Computed values

* Sc<sub>3</sub>Au<sub>3</sub>Sb<sub>4</sub> (I-43d, No. 220): DFT-r2SCAN K<sub>0</sub> 90 GPa
* Mg<sub>6</sub>NiO<sub>8</sub> (Fm-3m, No. 225): r2SCAN+U K<sub>0</sub> 155 GPa
* LiYMgSe<sub>3</sub> (C2/m, No. 12): r2SCAN+rVV10 K<sub>0</sub> 54 GPa
* PuB<sub>2</sub>O<sub>6</sub> (C2/c, No. 15): r2SCAN+rVV10 K<sub>0</sub> 48 GPa
* HfTi<sub>2</sub>Sn<sub>3</sub>B<sub>2</sub>O<sub>9</sub>N<sub>2</sub> (P312, No. 149): DFT-r2SCAN K<sub>0</sub> 40 GPa
* CsSbO<sub>3</sub> (R-3, No. 148): DFT-r2SCAN K<sub>0</sub> 30 GPa
* Cu<sub>2</sub>Mg<sub>2</sub>PH<sub>4</sub>Cl<sub>7</sub> (Pc, No. 7): DFT-r2SCAN K<sub>0</sub> 15 GPa
* Mn<sub>2</sub>Ga<sub>3</sub>Se<sub>6</sub> (C2/m, No. 12): r2SCAN+rVV10 K<sub>0</sub> 33 GPa
* CsScTe<sub>2</sub> (P6<sub>3</sub>/mmc, No. 194): r2SCAN+rVV10 K<sub>0</sub> 34 GPa
* Dy2O2S (P63/mmc): DFT-r2SCAN K<sub>0</sub> 133 GPa
* NaLaHf<sub>2</sub>O<sub>6</sub> (Pmn2<sub>1</sub>, No. 31): DFT-r2SCAN K<sub>0</sub> 162 GPa
* NaSr23B8N24 (P4/mmm): DFT-r2SCAN K<sub>0</sub> 71 GPa
* GaCrMo2O8 (Cmm2): r2SCAN+U K<sub>0</sub> 232 GPa
* K<sub>6</sub>Li<sub>3</sub>Al<sub>3</sub>Sb<sub>2</sub>As<sub>4</sub> (Ibam, No. 72): r2SCAN+rVV10 K<sub>0</sub> 28 GPa
* Th2CH2 (P-3m1): DFT-PBEsol K<sub>0</sub> 119 GPa
* CuNO3 (R-3c): r2SCAN+U+rVV10 K<sub>0</sub> 73 GPa
* Mn9Cu2Al5 (P4mm): DFT-r2SCAN K<sub>0</sub> 98 GPa
* Co2BeAl (Fm-3m): DFT-PBEsol K<sub>0</sub> 201 GPa
* MgSi<sub>2</sub>O<sub>5</sub> (Pbcn, No. 60): DFT-r2SCAN K<sub>0</sub> 97 GPa
* HfTi2Mo3C6 (R3m): DFT-r2SCAN K<sub>0</sub> 308 GPa
* Ni<sub>5</sub>AlTe<sub>2</sub> (I4/mmm, No. 139): DFT-PBEsol K<sub>0</sub> 74 GPa
* SrIr2Si2 (I4/mmm): DFT-r2SCAN K<sub>0</sub> 115 GPa
* Ba<sub>3</sub>Nb<sub>2</sub>O<sub>7</sub> (I4/mmm, No. 139): DFT-r2SCAN K<sub>0</sub> 142 GPa
* BaCuScS<sub>3</sub> (Cmcm, No. 63): DFT-r2SCAN K<sub>0</sub> 65 GPa